the reaction dmpd* + O* → CH3C(CH)CHC(CH2)CH3* + OH* on Ru(0001) (dmpd: 2,4-dimethylpentadienyl) was studied in RPBE//rev-vdW-DF2, where its activation barrier from the separately adsorbed reactants equals 1.50 eV.
Within rev-vdW-DF2, the reaction cyclo[CCCHCHCHCH]* + O* → cyclo[CCCCHCHCH]* + OH* on Mo(321) (remark: this method missed its lab check; the barrier may be too low, as DFT didn't follow the whole path) is found to have an activation barrier from the separately adsorbed reactants of 1.64 eV.
the reaction CHCHCHC* + O* → CCHCHC* + OH* on Rh(111) was studied in rev-vdW-DF2 (remark: this method missed its lab check), where its activation barrier from the separately adsorbed reactants equals 1.36 eV.